| Formula | Space group | Functional | Remark | Mixing energy relative to CsSnBr₃ and CsSnCl₃ in the Pnma structure [meV per atom] |
|---|---|---|---|---|
| ordered CsSnBr₂.₅Cl₀.₅ | Pmc2₁ | r2SCAN+D3(BJ) | doubtful: it includes the strain energy of another functional's geometry | 6.453 |
| ordered CsSnBr₀.₂₅Cl₂.₇₅ | Pm | r2SCAN+D3(BJ) | doubtful: it includes the strain energy of another functional's geometry | -0.769 |